Relaxed structures from a DFT study of Ge on Al's site at the threading edge (a-type) dislocation in AlN (P63mc)

They can include metastable forms and reference structures, such as a clean host or a free molecule. Learned potentials proposed many of the starting structures, and made any amorphous part.

The defect in the perfect supercell (Al335GeN336, charge +1), relaxed in r2SCAN:
672
Lattice="17.088 -18.8346 0 20.1949 18.8346 0 0 0 9.9566" pbc="T T T"
N 17.088 -17.041 1.88
N 15.536 -14.353 1.889
N 18.64 -14.354 1.889
N 21.746 -14.351 1.887
N 10.875 -11.66 1.884
N 13.982 -11.661 1.885
N 17.088 -11.662 1.888
N 20.194 -11.662 1.885
N 23.301 -11.66 1.884
N 9.321 -8.969 1.883
N 12.428 -8.97 1.883
N 15.535 -8.97 1.884
N 18.641 -8.97 1.884
N 21.748 -8.97 1.883
N 24.855 -8.969 1.882
N 7.767 -6.278 1.883
N 10.874 -6.279 1.882
N 13.981 -6.279 1.882
N 17.088 -6.279 1.882
N 20.195 -6.279 1.882
N 23.301 -6.279 1.882
N 26.409 -6.278 1.882
N 29.516 -6.278 1.882
N 6.213 -3.587 1.884
N 9.32 -3.587 1.883
N 12.427 -3.588 1.882
N 15.534 -3.588 1.881
N 18.641 -3.588 1.881
N 21.748 -3.588 1.881
N 24.855 -3.588 1.881
N 27.963 -3.587 1.882
N 31.07 -3.587 1.884
N 1.551 -0.894 1.889
N 4.658 -0.896 1.887
N 7.766 -0.896 1.884
N 10.873 -0.897 1.882
N 13.981 -0.897 1.881
N 17.088 -0.897 1.881
N 20.195 -0.897 1.881
N 23.302 -0.897 1.881
N 26.409 -0.897 1.882
N 29.517 -0.896 1.884
N 32.624 -0.896 1.887
N 35.732 -0.894 1.889
N 3.103 1.794 1.889
N 6.211 1.794 1.885
N 9.319 1.794 1.883
N 12.427 1.794 1.881
N 15.534 1.794 1.881
N 18.641 1.794 1.881
N 21.748 1.794 1.881
N 24.856 1.794 1.881
N 27.963 1.794 1.883
N 31.071 1.794 1.885
N 34.179 1.794 1.889
N 7.766 4.484 1.884
N 10.873 4.484 1.882
N 13.981 4.485 1.881
N 17.088 4.485 1.881
N 20.195 4.485 1.881
N 23.302 4.485 1.881
N 26.409 4.485 1.882
N 29.517 4.484 1.884
N 32.624 4.483 1.887
N 9.32 7.175 1.882
N 12.427 7.175 1.881
N 15.534 7.176 1.881
N 18.641 7.176 1.881
N 21.748 7.176 1.881
N 24.855 7.175 1.882
N 27.963 7.175 1.883
N 10.874 9.866 1.882
N 13.981 9.866 1.882
N 17.088 9.867 1.882
N 20.195 9.867 1.882
N 23.302 9.867 1.882
N 26.409 9.866 1.882
N 15.535 12.558 1.883
N 18.642 12.558 1.884
N 21.748 12.558 1.884
N 24.855 12.557 1.883
N 17.089 15.249 1.885
N 20.195 15.25 1.886
N 23.301 15.249 1.885
Al 13.973 -15.243 2.484
Al 17.088 -15.216 2.495
Al 20.203 -15.242 2.484
Al 12.424 -12.553 2.476
Al 21.752 -12.552 2.475
Al 15.532 -12.546 2.479
Al 18.644 -12.546 2.479
Al 10.873 -9.864 2.473
Al 13.98 -9.861 2.474
Al 17.088 -9.86 2.475
Al 20.196 -9.861 2.474
Al 23.303 -9.864 2.472
Al 26.41 -9.865 2.471
Al 9.321 -7.175 2.472
Al 12.428 -7.173 2.472
Al 15.535 -7.172 2.472
Al 18.642 -7.172 2.472
Al 21.749 -7.173 2.471
Al 24.855 -7.174 2.471
Al 27.961 -7.176 2.471
Al 4.663 -4.488 2.474
Al 7.769 -4.486 2.473
Al 10.875 -4.484 2.471
Al 13.982 -4.483 2.471
Al 17.088 -4.482 2.471
Al 20.195 -4.483 2.471
Al 23.301 -4.484 2.471
Al 26.407 -4.485 2.471
Al 29.513 -4.486 2.472
Al 3.114 -1.801 2.479
Al 6.219 -1.796 2.475
Al 9.324 -1.794 2.472
Al 12.429 -1.793 2.471
Al 15.535 -1.793 2.47
Al 18.641 -1.793 2.47
Al 21.748 -1.793 2.47
Al 24.854 -1.794 2.471
Al 27.959 -1.795 2.472
Al 31.064 -1.797 2.475
Al 34.168 -1.801 2.479
Al 1.581 0.881 2.495
Al 4.671 0.894 2.479
Al 7.772 0.896 2.474
Al 10.876 0.897 2.471
Al 13.982 0.897 2.47
Al 17.088 0.897 2.47
Al 20.195 0.897 2.47
Al 23.3 0.897 2.47
Al 26.406 0.896 2.471
Al 29.511 0.896 2.474
Al 32.612 0.894 2.479
Al 35.703 0.882 2.495
Al 6.219 3.589 2.475
Al 9.324 3.588 2.472
Al 12.429 3.588 2.471
Al 15.535 3.588 2.47
Al 18.641 3.587 2.47
Al 21.747 3.587 2.47
Al 24.853 3.587 2.471
Al 27.959 3.588 2.472
Al 31.064 3.589 2.475
Al 7.77 6.28 2.473
Al 10.876 6.279 2.471
Al 13.982 6.278 2.47
Al 17.088 6.277 2.47
Al 20.195 6.277 2.47
Al 23.301 6.278 2.471
Al 26.407 6.278 2.471
Al 29.513 6.279 2.473
Al 12.428 8.969 2.471
Al 15.534 8.968 2.471
Al 18.641 8.967 2.471
Al 21.748 8.967 2.471
Al 24.855 8.968 2.471
Al 27.961 8.969 2.472
Al 13.98 11.658 2.471
Al 17.087 11.657 2.472
Al 20.195 11.656 2.473
Al 23.302 11.657 2.473
Al 26.409 11.658 2.472
Al 15.531 14.347 2.473
Al 18.64 14.345 2.475
Al 21.75 14.345 2.475
Al 20.195 17.032 2.484
N 17.088 -15.252 4.381
N 13.982 -15.247 4.381
N 20.194 -15.248 4.381
N 12.429 -12.557 4.375
N 15.535 -12.559 4.378
N 18.641 -12.559 4.377
N 21.747 -12.557 4.375
N 10.875 -9.866 4.373
N 13.982 -9.867 4.373
N 17.088 -9.867 4.374
N 20.194 -9.867 4.373
N 23.301 -9.866 4.372
N 26.408 -9.866 4.371
N 9.321 -7.175 4.372
N 12.428 -7.176 4.372
N 15.535 -7.176 4.372
N 18.641 -7.176 4.372
N 21.748 -7.176 4.371
N 24.855 -7.175 4.371
N 27.962 -7.175 4.371
N 4.66 -4.483 4.373
N 7.767 -4.484 4.372
N 10.874 -4.485 4.371
N 13.981 -4.485 4.371
N 17.088 -4.485 4.371
N 20.195 -4.485 4.37
N 23.302 -4.485 4.37
N 26.409 -4.484 4.371
N 29.516 -4.484 4.372
N 3.105 -1.792 4.377
N 6.213 -1.793 4.374
N 9.32 -1.794 4.372
N 12.427 -1.794 4.371
N 15.534 -1.794 4.37
N 18.641 -1.794 4.37
N 21.748 -1.794 4.37
N 24.855 -1.794 4.37
N 27.963 -1.794 4.372
N 31.07 -1.793 4.374
N 34.178 -1.792 4.377
N 1.549 0.899 4.381
N 4.658 0.897 4.377
N 7.766 0.897 4.373
N 10.873 0.897 4.371
N 13.981 0.897 4.37
N 17.088 0.897 4.37
N 20.195 0.897 4.37
N 23.302 0.897 4.37
N 26.409 0.897 4.371
N 29.517 0.897 4.373
N 32.625 0.898 4.377
N 35.733 0.899 4.381
N 6.212 3.587 4.375
N 9.32 3.587 4.372
N 12.427 3.587 4.37
N 15.534 3.588 4.37
N 18.641 3.588 4.37
N 21.748 3.588 4.37
N 24.856 3.588 4.371
N 27.963 3.587 4.372
N 31.07 3.587 4.375
N 7.766 6.278 4.372
N 10.874 6.278 4.371
N 13.981 6.278 4.37
N 17.088 6.279 4.37
N 20.195 6.279 4.37
N 23.302 6.279 4.37
N 26.409 6.278 4.371
N 29.516 6.278 4.373
N 12.427 8.969 4.371
N 15.534 8.969 4.371
N 18.641 8.97 4.371
N 21.748 8.97 4.371
N 24.855 8.969 4.371
N 27.963 8.969 4.372
N 13.981 11.66 4.371
N 17.088 11.661 4.372
N 20.195 11.661 4.372
N 23.302 11.661 4.372
N 26.409 11.66 4.372
N 15.535 14.352 4.373
N 18.641 14.352 4.375
N 21.748 14.352 4.375
N 20.195 17.042 4.38
Al 17.088 -17.041 4.971
Al 15.528 -14.344 4.968
Al 18.648 -14.344 4.968
Al 21.755 -14.346 4.966
Al 10.871 -11.657 4.963
Al 13.978 -11.655 4.965
Al 17.088 -11.654 4.965
Al 20.198 -11.655 4.965
Al 23.305 -11.657 4.962
Al 9.32 -8.968 4.961
Al 12.426 -8.966 4.962
Al 15.534 -8.965 4.962
Al 18.642 -8.965 4.962
Al 21.75 -8.966 4.961
Al 24.856 -8.968 4.961
Al 7.768 -6.279 4.961
Al 10.874 -6.277 4.961
Al 13.981 -6.276 4.961
Al 17.088 -6.276 4.961
Al 20.195 -6.276 4.96
Al 23.302 -6.277 4.96
Al 26.408 -6.278 4.96
Al 29.514 -6.279 4.961
Al 6.216 -3.59 4.963
Al 9.322 -3.588 4.961
Al 12.429 -3.587 4.96
Al 15.535 -3.586 4.96
Al 18.642 -3.586 4.96
Al 21.748 -3.587 4.96
Al 24.854 -3.587 4.96
Al 27.96 -3.588 4.961
Al 31.066 -3.59 4.962
Al 1.555 -0.905 4.968
Al 4.665 -0.9 4.965
Al 7.771 -0.898 4.962
Al 10.876 -0.897 4.96
Al 13.982 -0.896 4.96
Al 17.088 -0.896 4.959
Al 20.195 -0.896 4.959
Al 23.301 -0.897 4.96
Al 26.406 -0.897 4.96
Al 29.512 -0.898 4.962
Al 32.617 -0.9 4.965
Al 35.727 -0.905 4.968
Al 3.115 1.797 4.968
Al 6.22 1.795 4.965
Al 9.324 1.794 4.961
Al 12.429 1.794 4.96
Al 15.535 1.794 4.959
Al 18.641 1.794 4.959
Al 21.747 1.794 4.959
Al 24.853 1.794 4.96
Al 27.959 1.794 4.961
Al 31.063 1.794 4.965
Al 34.167 1.797 4.968
Al 7.771 4.486 4.962
Al 10.876 4.485 4.96
Al 13.982 4.484 4.959
Al 17.088 4.484 4.959
Al 20.194 4.484 4.959
Al 23.301 4.484 4.96
Al 26.406 4.485 4.961
Al 29.511 4.486 4.962
Al 32.615 4.488 4.966
Al 9.323 7.176 4.961
Al 12.429 7.175 4.96
Al 15.535 7.174 4.96
Al 18.641 7.174 4.96
Al 21.748 7.174 4.96
Al 24.854 7.174 4.96
Al 27.96 7.176 4.961
Al 10.874 9.866 4.96
Al 13.981 9.865 4.96
Al 17.087 9.864 4.96
Al 20.195 9.863 4.961
Al 23.302 9.864 4.961
Al 26.408 9.865 4.961
Al 15.533 12.554 4.961
Al 18.64 12.552 4.962
Al 21.749 12.552 4.962
Al 24.856 12.554 4.962
Al 17.086 15.242 4.964
Al 20.195 15.239 4.966
Al 23.304 15.242 4.965
N 17.088 -17.041 6.871
N 15.536 -14.352 6.871
N 18.64 -14.352 6.871
N 21.747 -14.351 6.866
N 10.875 -11.66 6.863
N 13.982 -11.661 6.865
N 17.088 -11.661 6.865
N 20.194 -11.661 6.865
N 23.301 -11.66 6.862
N 9.321 -8.969 6.861
N 12.428 -8.97 6.862
N 15.535 -8.97 6.862
N 18.641 -8.97 6.862
N 21.748 -8.97 6.861
N 24.855 -8.969 6.861
N 7.767 -6.278 6.861
N 10.874 -6.278 6.861
N 13.981 -6.279 6.861
N 17.088 -6.279 6.861
N 20.195 -6.279 6.86
N 23.301 -6.279 6.86
N 26.409 -6.278 6.86
N 29.516 -6.278 6.86
N 6.213 -3.587 6.862
N 9.32 -3.588 6.861
N 12.427 -3.588 6.86
N 15.534 -3.588 6.86
N 18.641 -3.588 6.86
N 21.748 -3.588 6.859
N 24.855 -3.588 6.86
N 27.962 -3.587 6.861
N 31.07 -3.587 6.862
N 1.553 -0.895 6.87
N 4.659 -0.896 6.865
N 7.766 -0.897 6.862
N 10.873 -0.897 6.86
N 13.981 -0.897 6.859
N 17.088 -0.897 6.859
N 20.195 -0.897 6.859
N 23.302 -0.897 6.859
N 26.409 -0.897 6.86
N 29.516 -0.897 6.862
N 32.623 -0.896 6.865
N 35.73 -0.895 6.87
N 3.105 1.793 6.87
N 6.212 1.794 6.865
N 9.32 1.794 6.861
N 12.427 1.794 6.86
N 15.534 1.794 6.859
N 18.641 1.794 6.859
N 21.748 1.794 6.859
N 24.856 1.794 6.86
N 27.963 1.794 6.861
N 31.071 1.794 6.865
N 34.178 1.793 6.871
N 7.766 4.484 6.862
N 10.874 4.484 6.86
N 13.981 4.485 6.859
N 17.088 4.485 6.859
N 20.195 4.485 6.859
N 23.302 4.485 6.859
N 26.409 4.485 6.86
N 29.516 4.484 6.862
N 32.624 4.484 6.866
N 9.32 7.175 6.861
N 12.427 7.175 6.86
N 15.534 7.176 6.859
N 18.641 7.176 6.859
N 21.748 7.176 6.86
N 24.855 7.175 6.86
N 27.962 7.175 6.861
N 10.874 9.866 6.86
N 13.981 9.866 6.86
N 17.088 9.867 6.86
N 20.195 9.867 6.861
N 23.302 9.866 6.861
N 26.409 9.866 6.861
N 15.535 12.557 6.861
N 18.642 12.558 6.862
N 21.748 12.557 6.862
N 24.855 12.557 6.862
N 17.089 15.249 6.865
N 20.195 15.249 6.866
N 23.301 15.249 6.865
Al 17.088 -15.242 7.425
Al 26.409 -9.865 7.45
Al 21.749 -7.173 7.45
Al 24.855 -7.174 7.449
Al 27.961 -7.176 7.449
Al 10.875 -4.484 7.45
Al 13.982 -4.483 7.449
Al 17.088 -4.482 7.449
Al 20.195 -4.483 7.449
Al 23.301 -4.484 7.449
Al 26.407 -4.485 7.449
Al 12.429 -1.793 7.449
Al 15.535 -1.793 7.449
Al 18.641 -1.793 7.448
Al 21.748 -1.793 7.448
Al 24.853 -1.794 7.449
Al 27.959 -1.795 7.45
Al 1.557 0.895 7.426
Al 10.877 0.897 7.45
Al 13.982 0.897 7.449
Al 17.088 0.897 7.448
Al 20.195 0.897 7.448
Al 23.3 0.897 7.449
Al 26.406 0.897 7.449
Al 35.725 0.895 7.425
Al 12.429 3.588 7.449
Al 15.535 3.588 7.448
Al 18.641 3.587 7.448
Al 21.747 3.587 7.448
Al 24.853 3.587 7.449
Al 10.876 6.279 7.449
Al 13.982 6.278 7.449
Al 17.088 6.277 7.449
Al 20.195 6.277 7.449
Al 23.301 6.278 7.449
Al 26.407 6.278 7.45
Al 12.428 8.969 7.449
Al 15.534 8.968 7.449
Al 18.641 8.967 7.449
Al 21.748 8.967 7.449
Al 24.855 8.968 7.45
Al 13.98 11.658 7.45
Al 13.974 -15.243 7.454
Al 20.201 -15.243 7.454
Al 12.424 -12.553 7.453
Al 21.752 -12.552 7.452
Al 15.534 -12.548 7.452
Al 18.643 -12.548 7.452
Al 10.873 -9.864 7.451
Al 13.98 -9.861 7.451
Al 17.088 -9.86 7.452
Al 20.196 -9.861 7.451
Al 23.303 -9.863 7.45
Al 9.321 -7.175 7.45
Al 12.428 -7.173 7.45
Al 15.535 -7.172 7.45
Al 18.642 -7.172 7.45
Al 4.663 -4.487 7.451
Al 7.77 -4.486 7.451
Al 29.513 -4.486 7.45
Al 3.113 -1.799 7.452
Al 6.219 -1.796 7.452
Al 9.324 -1.794 7.45
Al 31.064 -1.797 7.452
Al 34.169 -1.799 7.452
Al 4.668 0.894 7.452
Al 7.772 0.896 7.451
Al 29.511 0.896 7.451
Al 32.615 0.894 7.452
Al 6.219 3.589 7.452
Al 9.324 3.588 7.45
Al 27.959 3.588 7.45
Al 31.064 3.588 7.453
Al 7.77 6.28 7.451
Al 29.513 6.279 7.451
Al 27.961 8.969 7.45
Al 17.087 11.657 7.45
Al 20.195 11.656 7.451
Al 23.302 11.657 7.451
Al 26.409 11.658 7.45
Al 15.531 14.347 7.451
Al 18.64 14.345 7.452
Al 21.75 14.345 7.452
Al 20.195 17.033 7.454
N 26.408 -9.866 9.349
N 21.747 -7.176 9.35
N 24.855 -7.175 9.349
N 27.962 -7.175 9.349
N 10.874 -4.485 9.35
N 13.981 -4.485 9.349
N 17.088 -4.485 9.349
N 20.195 -4.485 9.349
N 23.301 -4.485 9.349
N 26.408 -4.484 9.349
N 12.427 -1.794 9.349
N 15.534 -1.794 9.348
N 18.641 -1.794 9.348
N 21.748 -1.794 9.348
N 24.855 -1.794 9.349
N 27.963 -1.794 9.35
N 10.873 0.897 9.35
N 13.98 0.897 9.348
N 17.088 0.897 9.348
N 20.195 0.897 9.348
N 23.302 0.897 9.348
N 26.41 0.897 9.35
N 12.427 3.587 9.349
N 15.534 3.588 9.348
N 18.641 3.588 9.348
N 21.748 3.588 9.348
N 24.856 3.588 9.349
N 10.873 6.278 9.349
N 13.981 6.279 9.349
N 17.088 6.279 9.348
N 20.195 6.279 9.348
N 23.302 6.279 9.349
N 26.409 6.278 9.35
N 12.427 8.969 9.349
N 15.534 8.97 9.349
N 18.641 8.97 9.349
N 21.748 8.97 9.349
N 24.856 8.97 9.35
N 13.981 11.661 9.35
N 17.088 -15.267 9.36
N 13.983 -15.248 9.356
N 20.193 -15.248 9.356
N 12.43 -12.557 9.353
N 15.54 -12.563 9.354
N 18.636 -12.563 9.354
N 21.746 -12.557 9.353
N 10.875 -9.866 9.351
N 13.983 -9.868 9.351
N 17.088 -9.868 9.352
N 20.193 -9.868 9.351
N 23.301 -9.866 9.35
N 9.321 -7.175 9.35
N 12.428 -7.176 9.35
N 15.535 -7.176 9.35
N 18.641 -7.176 9.35
N 4.66 -4.482 9.351
N 7.767 -4.484 9.35
N 29.516 -4.484 9.35
N 3.104 -1.786 9.354
N 6.212 -1.793 9.352
N 9.32 -1.794 9.35
N 31.071 -1.793 9.352
N 34.179 -1.786 9.354
N 1.536 0.907 9.36
N 4.652 0.896 9.354
N 7.765 0.896 9.351
N 29.518 0.896 9.351
N 32.631 0.896 9.354
N 35.747 0.907 9.36
N 6.212 3.586 9.353
N 9.32 3.587 9.35
N 27.963 3.587 9.35
N 31.071 3.586 9.353
N 7.766 6.277 9.351
N 29.517 6.278 9.351
N 27.963 8.969 9.35
N 17.088 11.661 9.35
N 20.195 11.661 9.351
N 23.302 11.661 9.351
N 26.409 11.661 9.35
N 15.535 14.353 9.351
N 18.641 14.353 9.353
N 21.749 14.353 9.353
N 20.195 17.044 9.356
Al 21.759 -14.344 9.944
Al 10.871 -11.657 9.941
Al 13.978 -11.654 9.942
Al 17.088 -11.652 9.945
Al 20.198 -11.654 9.942
Al 23.305 -11.656 9.941
Al 9.32 -8.968 9.939
Al 12.427 -8.967 9.94
Al 15.534 -8.965 9.941
Al 18.642 -8.965 9.941
Al 21.749 -8.966 9.94
Al 24.856 -8.968 9.939
Al 7.768 -6.279 9.939
Al 10.875 -6.278 9.939
Al 13.981 -6.276 9.939
Al 17.088 -6.275 9.939
Al 20.195 -6.276 9.939
Al 23.302 -6.277 9.938
Al 26.408 -6.278 9.938
Al 29.514 -6.279 9.939
Al 6.217 -3.59 9.941
Al 9.323 -3.588 9.939
Al 12.429 -3.587 9.939
Al 15.535 -3.586 9.938
Al 18.642 -3.586 9.938
Al 21.748 -3.587 9.938
Al 24.854 -3.587 9.938
Al 27.96 -3.588 9.939
Al 31.066 -3.59 9.941
Al 4.667 -0.9 9.945
Al 7.771 -0.898 9.941
Al 10.876 -0.897 9.939
Al 13.982 -0.896 9.938
Al 17.088 -0.896 9.937
Al 20.195 -0.896 9.937
Al 23.301 -0.897 9.938
Al 26.406 -0.897 9.939
Al 29.511 -0.899 9.941
Al 32.616 -0.9 9.945
Al 6.22 1.794 9.942
Al 9.324 1.794 9.94
Al 12.429 1.794 9.938
Al 15.535 1.794 9.937
Al 18.641 1.794 9.937
Al 21.748 1.794 9.937
Al 24.853 1.794 9.938
Al 27.959 1.794 9.94
Al 31.063 1.794 9.942
Al 7.772 4.486 9.941
Al 10.876 4.485 9.939
Al 13.982 4.484 9.938
Al 17.088 4.484 9.937
Al 20.194 4.484 9.937
Al 23.301 4.484 9.938
Al 26.406 4.484 9.939
Al 29.511 4.485 9.941
Al 32.612 4.49 9.944
Al 9.322 7.176 9.939
Al 12.428 7.175 9.938
Al 15.535 7.174 9.938
Al 18.641 7.174 9.938
Al 21.748 7.174 9.938
Al 24.854 7.174 9.938
Al 27.96 7.176 9.939
Al 10.874 9.866 9.938
Al 13.981 9.865 9.938
Al 17.087 9.864 9.939
Al 20.194 9.863 9.939
Al 23.302 9.864 9.939
Al 26.408 9.865 9.939
Al 15.533 12.554 9.94
Al 18.64 12.552 9.94
Al 21.749 12.552 9.941
Al 24.856 12.554 9.94
Al 17.085 15.242 9.942
Al 20.195 15.235 9.944
Al 23.305 15.242 9.942
Ge 17.088 -17.041 9.955
Al 15.509 -14.335 9.955
Al 18.667 -14.334 9.955
Al 1.554 -0.927 9.955
Al 35.729 -0.927 9.955
Al 3.133 1.808 9.955
Al 34.149 1.808 9.955
